carborundum (space group P6<sub>3</sub>mc), nickel interstitial at the 90-degree Si-core basal-plane Shockley partial, 4H polytype, Burgers vector 1/3⟨1-100⟩, line along ⟨11-20⟩, glide plane (0001), core structure: glide set, with the single-period reconstruction, one defect per 12.3 Å of line | dielectric-dependent r²SCAN hybrid on r²SCAN geometries (remark: the same calculation in r2SCAN missed its lab check in Si; the clean core has a lower form, which was corrected for) | E<sub>b</sub> to the dislocation (q = 0, E<sub>b</sub> > 0 attractive): 1.70 eV
a-HfO<sub>2</sub> with OH at 6.7 per nm², then chlorine-substituted (Cl for OH, 0.8 per nm²), recoil ejection of HfCl from the surface, T = 0 K, supercell area 1.19 nm², outward normal recoil of the whole HfCl species, with its Hf atom 2.19 Å deeper than the topmost atom and 6 Hf–O bonds to the surface | r²SCAN+rVV10 on r²SCAN geometries (remark: not checked against measurements; a learned potential made the glass) | ΔE for removal of neutral HfCl to infinity (all atoms frozen): 21.17 eV